Computed values

## stannite-type Cu2ZnGeTe4, hafnium dopant on a zinc site, 1 in 4
r2SCAN results
unit cell dimension a: 6.084 Å
lattice constant c: 12.06 Å
average nearest-neighbor distance at the 4-coordinate dopant site: 2.737 Å
relative change in mean atomic volume: 2.479 %

## Y8Si3Te3Se [R-3m, No. 166], neutral tellurium-site vacancy, 30-atom cell, from the pure elements
LDA results
remark: doubtful: it includes the strain energy of another functional's geometry
energy of formation: 4.35 eV

## ZrTaIr2Si2 [P2_1/m, No. 11], scandium dopant on a tantalum site, 1 in 4
r2SCAN results
substitution energy E_sub: -1.00 eV

## RbInP [C2/m, No. 12], (010) slab, 6.2 Å film
HSE06 results
ionization energy: 2.95 eV

## HfZrBi [I4mm, No. 107], neutral zirconium-site vacancy, 27-atom cell, from the pure elements
PBEsol results
energy of formation: 1.98 eV

## Ta2RuCoSi2 [R-3m, No. 166]
HISS+SOC results
calculated energy band gap: 0.00 eV

## Ga6Al2P4SbAs3 [Cm, No. 8]
PET-OMat-S (machine-learned potential) results
formation energy from the elements: -0.36 eV/atom

## Ba2Nb2O7 [C2/m, No. 12], (110) slab, 6.2 Å film
HISS+SOC results
ionization energy: 7.71 eV

## ZrGaAl2 [I4/mmm], Sn substituting for Ga, 1 in 9
PBEsol results
substitution energy E_sub: 0.37 eV

## AgCu9 [P4/mmm, No. 123], (101) slab, 7.7 Å film
EAM (force field) results
E_surf: 1.36 J/m^2

## Cu3In2GaSe6 [C2, No. 5]
rMS-RPBEl results
remark: doubtful: it includes the strain energy of another functional's geometry
formation energy from the elements: -0.36 eV/atom

## BaIn4Ga3 [P4/mmm], neutral Ga-on-In antisite, 32-atom cell, from the pure elements
PBEsol results
energy of formation: -0.01 eV